Ni5SnAs2 [Immm], (001) surface, 16.7 Å film / MS-PBEl / WF: 4.91 eV
CuRh [I4_1/amd], (101) surface, 9.9 Å slab / HSE06 hybrid DFT / WF: 4.89 eV
CaCo2PSi [I4mm], (100) surface, 7.6 Å slab / HSE06 hybrid DFT / WF: 4.17 eV
GePt8 [I4/mmm], (100) surface, 16.5 Å slab / r2SCAN+SOC / WF: 5.13 eV
AlPt2 [Pnma], (100) surface, 5.4 Å slab / DFT (PBEsol) (remark: doubtful: this method may have relaxed the cell to another structure than the given one) / WF: 4.86 eV
GeHfTe, (100) thin film, ca. 10 Å thick / r2SCAN meta-GGA / WF: 4.46 eV
C2MoTaV [R3m], (11-20) surface, 7.6 Å slab / optB88-vdW / WF: 4.21 eV
Pt4CuGa [C2/m], (100) surface, 16.5 Å film / vdW-DF2 / WF: 5.51 eV
NNi8 [Fm-3m], (111) surface, 12.3 Å slab / optPBE-vdW / WF: 5.38 eV
Ge4IrRh [I4_1/amd], (110) surface, 6.2 Å slab / DFT (PBEsol) / WF: 4.63 eV
C2MnY [P6_3/mmc], (11-20) surface, 8.4 Å slab / r2SCAN meta-GGA (remark: doubtful) / WF: 2.82 eV
MnPt2Ni9, (0001) film, about 12 Å thick ({111} on the underlying cubic axes), with Pd for the outermost Ni / HISS (remark: doubtful) / WF: 4.97 eV
C3O2Ti6 [C2/m], (110) surface, 8.7 Å slab / TM / WF: 3.35 eV
Ca3RhSn3 [C2/m], (001) surface, 14.2 Å slab / HSE06 hybrid DFT / WF: 3.71 eV
AsNbP2Ta2 [Amm2], (010) surface, 10.0 Å slab / r2SCAN meta-GGA / WF: 4.28 eV
InIr2Ti [P4/mmm], (110) surface, 10.5 Å slab / HSE06 hybrid DFT / WF: 4.59 eV